Calculations on Cr5NiPt2N2 (space group I4/mmm, #139) with r2SCAN+rVV10 yield a net spin moment of 1.2 Bohr magnetons per atom.